Simulation summary

- In$_7$Au$_4$Sb (Amm2, No. 38), at 1 GPa: DFT (LDA) D(E) averaged from about 0.4 eV below to about 0.4 eV above E$_F$ 0.310 states/eV per atom
- molybdenum monocarbide (MoC) (F$\bar{4}$3m, No. 216): DFT-PBE D(E) averaged from about 0.2 eV below to about 0.2 eV above E$_F$ 0.607 states/eV per atom, mean carrier speed at the Fermi energy 3.767 10⁵ m/s